PdAl2 (Fm-3m)
functional: PBEsol
remark: not checked against measurements
ρ₀λ figure of merit in the constant-mean-free-path approximation: 7.81 ×10⁻¹⁶ Ω m²

gaseous ethylenediamine, N atom (bonded to 2 H and C; N-C 1.46 Å), isolated molecule
functional: r²SCAN ΔSCF on r²SCAN+rVV10 geometries
N 1s BE (vs. E_vac, one-point calibration to experiment): 404.51 eV
shift in N 1s core ionisation energy relative to nitrogen attached to 3 H in NH3 gas: -1.01 eV
N 1s CLS in the initial-state approximation, relative to N bonded to 3 H in an isolated NH3 molecule: -0.28 eV
N 1s final-state shift (screening part only) vs. N bonded to 3 H in NH3(g): -0.73 eV

TaN (P-6m2), freestanding 0.44-nm-diameter nanowire oriented along the [0001] direction, 4 atoms/cell, cell formula Ta2N2
functional: r2SCAN
remark: not checked against measurements; magnetic here, unlike the bulk, perhaps spuriously
energy ΔE above the bulk crystalline phase (T = 0 K): 2.209 eV/atom
effective surface energy γ_eff at 0 K (excess energy per nominal area): 3.58 J/m²

Rh (Fm-3m), C_i
functional: PBEsol + defect scattering theory
residual resistivity increase per at.% of defects, dilute limit: 1.65 μΩ cm per at.%

the transition state of the gas-phase ligand exchange Pt(MeCp)(CH3)3 + Al(CH3)3 → Pt(CH3)4 + Al(MeCp)(CH3)2, singlet path, step 1 of 2
functional: ωB97X-D3(BJ)
r_Pt–C (bond cleaved in the reaction): 2.29 angstrom
platinum-carbon bond order from Mayer analysis for the bond that the reaction breaks: 1.02
r_Al–C (bond cleaved in the reaction): 1.98 angstrom
aluminum-carbon bond order from Mayer analysis for the bond that the reaction breaks: 0.98
Pt-C internuclear distance for the bond formed in going from reactants to products: 3.05 angstrom
Mayer bond order (MBO) of the Pt–C bond created during the reaction: 0.15

bare Co(0001) surface, reacted B2H6 (split into B2H5 (on Co) and H (on Co)), θ = 1.19 nm⁻²
functional: r²SCAN on r²SCAN+rVV10 geometries
remark: other products may be lower
work function of the adsorbate-covered surface: 4.73 eV

B1 MgO, fluorine diffusing interstitially, path: the lowest for long-range travel, charge +1
functional: r2SCAN
remark: not checked against measurements
ΔP_min, lowest principal value of the transition-state elastic dipole tensor less the orientational average of the ground-state one (P > 0 for expansion): -7.3 eV
middle eigenvalue of ΔP = P_saddle − ⟨P_ground state⟩, with ⟨ ⟩ the average over orientations (positive for lattice expansion): 0.4 eV
max. principal value of the migration dipole tensor, transition state minus orientational average of the ground state (> 0 for expansion): 8.6 eV

isolated neutral C–Ir diatomic system, head-on approach along the lowest potential curve found, at the stated c.m. energy
functional: scalar-relativistic CCSD(T)
remark: not checked against measurements
distance of closest approach r_0 at E = 300 eV: 0.647 angstrom
distance of closest approach r_0 at E = 1000 eV: 0.445 angstrom
distance of closest approach r_0 at E = 3000 eV: 0.2967 angstrom

a shorted capacitor of tetragonal (P4mm) PbTiO3 (001) between Pt(001) electrodes, 17 cation planes thick, ending in PbO, fcc Pt strained to fit the film, abrupt single-domain model
functional: PBEsol on r²SCAN+rVV10 geometries
remark: the same calculation in HSE06 missed its lab check
electron injection barrier at the electrode from which the polarization points away: 1.09 eV
electron injection barrier at the electrode to which the polarization points: 0.72 eV
p-type SBH (polarization away from the interface): 0.60 eV
E_F − E_V at the interface that the polarisation points towards: 0.97 eV

layered hexagonal ZnO doped with 16.7 cat% Be, held flat, fully relaxed, single Zn40Be8O48 SQS
functional: LDA
remark: not checked against measurements
ΔE vs. wurtzite (B4): 185.4 meV per formula unit

free-standing ZrO2(111) (cubic P-43m parent phase, thickness of 5 cation layers), at +3% biaxial strain, bare, held to its symmetry
functional: r²SCAN+rVV10
remark: not checked against measurements; keeps its phase only while its symmetry is held; the k-mesh can miss a band edge
ionization energy I at the face with positive polarization charge: 6.66 eV
ionisation energy I of the surface with negative bound charge: 6.57 eV
E_ea (positively polarised face): 2.79 eV
electron affinity of the negative polar surface: 2.71 eV
calculated band gap (counting any surface states): 3.86 eV

gas-phase reaction MgHCl → MgCl + H
functional: a collision-limit estimate on ωB97M-V//PBE0-D3(BJ)
remark: not checked against measurements
log10 of an upper bound on the high-pressure rate constant in s⁻¹ at 200 °C: -16.8
log10 of an upper bound on the high-pressure rate constant in s⁻¹ at 300 °C: -11.0
log10 of an upper bound on the high-pressure rate constant in s⁻¹ at 400 °C: -7.0